DFT results

formula, case, theory, remark, quadrupole coupling C_Q of ⁷¹Ga [MHz]
a-InGaZnO4 (cooling rate 270 K/ps), "Ga atom (bonded to 4 O; 3.15 Å from the defect) at an O vacancy holding two H (charge +2; as one H on metal and a hydroxyl; the missing O was bonded to 2 In and 1 Ga; nearest metals Ga at 1.8 Å, In at 2.4 Å, Zn at 2.9 Å, In at 3.0 Å and In at 3.7 Å)", HSE06 on r2SCAN geometries, "such values missed their lab check; a learned potential made the glass; the sign means little, as η is near 1", -17.6